Simulation summary

amorphous InGaZnO4 of low density (4.75 g/cm³), Zn atom (bonded to 3 O; 3.28 Å from the defect) at an O vacancy (charge +2; the missing O was bonded to 1 In and 2 Ga; nearest metals In at 2.5 Å, Ga at 2.6 Å, Ga at 2.8 Å, Zn at 3.3 Å and Zn at 3.3 Å) / r2SCAN (remark: not checked against measurements; a learned potential made the glass; without the cell's charged background, about 0.2 eV higher per unit of positive charge; with the core hole its sign may differ) / initial-state contribution to the Zn 1s binding energy shift from the average over Zn atoms in the defect-free film 1.01 eV / initial-state ΔBE(Zn 1s) vs. the same atom without the defect 0.18 eV